First-principles data

SrGa4O7 in C2/c by PBEsol => minimum optical phonon frequency ω_min at the Γ point (imaginary modes negative) 71.22 cm⁻¹
CoRhFeGa in Pmmm by HISS => electronic density of states near the Fermi level (within about 0.4 eV) 0.200 states/eV per atom, spin polarization ratio near the Fermi energy 14.27 %, maximum spin magnetic moment on a single atom 3.475 μB, mixing enthalpy with respect to P4/mmm Co2FeGa and P4/mmm Rh2FeGa -45.31 meV/atom
Ti4Pt in R-3m, on the lattice of V4Pt by r2SCAN => minimum optical phonon frequency ω_min at the Γ point (imaginary modes negative) 190.1 cm⁻¹
Na3HF2 in P-3m1 by SOGGA11 => computed energy gap 4.76 eV
rhombohedral GeTe, +0.5% biaxial strain in the (0001) plane by BLYP => computed minimum direct band gap 0.868 eV
rubidium gold sulfide RbAuS in P-6m2 by MACE-MPA-0 (machine-learned potential) => C44 12.11 GPa, Hill-averaged Poisson ratio 0.327, polycrystalline longitudinal sound velocity 2.949 km/s, shear sound speed (polycrystalline) 1.496 km/s, Debye temperature from elastic constants 163.2 K
La2Cu2Sn intermetallic in Cmmm by HSE06 => minimum optical phonon frequency ω_min at the Γ point (imaginary modes negative) 65.03 cm⁻¹
GaAl5SbAs5 in P3m1 by r2SCAN => minimum optical phonon frequency ω_min at the Γ point (imaginary modes negative) 40.76 cm⁻¹